Calculated properties

Task: estimate the HSE06 on r²SCAN geometries result for an In atom (bonded to 5 O; 3.98 Å from the defect) at an O vacancy with one H 2.8 Å away (charge -1; as H on metal; the missing O was bonded to 4 In; the metals nearest to the vacant site are In at 1.8 Å, In at 2.1 Å, In at 2.1 Å, In at 2.6 Å and In at 3.7 Å) in amorphous-phase In₂O₃ (remark: such values missed their lab check, which had only other elements; a learned potential made the glass; it may ionize in a larger cell; metals trap two of the electrons, and in HSE06 such forms are almost never as stable as charge +1).
Answer: ¹¹⁵In C_Q 135 MHz

Task: estimate the B3LYP-D4/C-PCM result for the cleavage of the Si-N bond in Si(NH₂)(OH)₂-NH₂ (Si3N4 cluster model) by aqueous HF in the presence of HCl (3 further explicit waters, etchant at 1 mol/L, its parts already together, associative path) (remark: this method missed its lab check; ωB97M-V's Si-N barriers are far below those from measured etch rates).
Answer: free energy rise between the two structures that determine the ωB97M-V barrier (25 °C) 34.3 kJ mol⁻¹

Q: What does HSE06-D3(BJ)//r²SCAN+rVV10 give for the reaction Ga(C2H5)3* → Ga vacancy + Ga(C2H5)3(g) at a top Ga atom (originally bonded to 5 F) on GaF3(01-12) at its fivefold site (2.01 nm² cell) (remark: not checked against measurements; a state may be metastable)?
A: The E_des of the etch product is 2.17 eV.

Q: What does r²SCAN+rVV10//rev-vdW-DF2 give for AlCl3 adsorbed on Al-terminated γ-TiAl(110) precovered with 4.4 N(CH3)2 per nm² (1.37 nm² cell) (remark: the same calculation in rev-vdW-DF2 missed its lab check on clean surfaces; the surface itself rearranges; the layer rearranges into a higher form than its reference, and a lower one may exist; the slab's lower magnetic state isn't used)?
A: The chemisorption or physisorption energy (negative if bound) is -1.11 eV.

Task: estimate the r²SCAN on r²SCAN+rVV10 geometries result for a surface O atom (bonded to H and 3 Al; 0.1 Å below the adsorbate-free surface's top heavy atom) beside the adsorbed product of the step NH3 → NH2* + H* (NH3 dissociates at a bond to H) on Al₂O₃(0001) (α phase, clean surface) (coverage 0.73 per nm²) (remark: the product may have lower forms).
Answer: atoms-in-molecules (AIM) charge on O in the ground state -1.55 e and Bader charge of O with the core hole (hole charge included) -0.97 e

Task: estimate the HSE06 result for the tungsten–vacancy complex (W_Hf–V_Hf) in monoclinic hafnium dioxide (P2₁/c, #14) (charge -3, spin 1/2, about C1 symmetry, nucleus: Hf with 7 O at 1.92 to 2.32 Å, 3.98 Å from the atom with the most spin) (remark: hardly checked against measurements for such a metal; the isotropic part lacks core polarization).
Answer: ¹⁷⁷Hf isotropic hyperfine parameter a_iso 4.64 MHz and axial part (A∥ − A_iso)/2 of the ¹⁷⁷Hf hyperfine tensor 0.35 MHz

Task: estimate the r²SCAN with half a core hole result for an O atom (neighbours Ga at 1.94 Å (which has 4 O), Zn at 2.05 Å (4 O), Zn at 2.09 Å (5 O), Zn at 2.10 Å (5 O)) in amorphous Ga-Zn oxide (Ga:Zn = 1:1) (defect-free, quenched sample 1, 1 eV broadening, energy scale calibrated to ZnO's measured peak) (remark: such values missed their lab check; a learned potential made the glass).
Answer: E_onset (O K-edge, σ = 0.25 Mb) 531.73 eV, centre of gravity of the oxygen K-edge X-ray absorption spectrum over 528–548 eV 538.66 eV, 1st peak energy in O K-XANES (of 4 peaks) 533.1 eV, O K-edge absorption peak energy (2nd of 4 peaks) 536.9 eV, O K-edge absorption peak energy (3rd of 4 peaks) 540.0 eV and O K-edge XAS peak position (4th of 4 peaks) 542.6 eV

Q: What does transition-state theory with Eckart tunneling on ωB97M-V//ωB97X-D3(BJ) (ωB97X-V for some structures) give for the gas-phase ligand exchange MoCp(CO)2(NO) + Al(CH3)3 → Mo(CH3)(CO)2(NO) + Al(CH3)2Cp (remark: not checked against measurements)?
A: The decadic logarithm of the fraction of reactive collisions in the infinite-pressure limit at 100 °C is -33.4, the decadic logarithm of the fraction of reactive collisions in the infinite-pressure limit at 200 °C is -27.6, the decadic logarithm of the fraction of reactive collisions in the infinite-pressure limit at 300 °C is -23.9 and the decadic logarithm of the fraction of reactive collisions in the infinite-pressure limit at 400 °C is -21.2.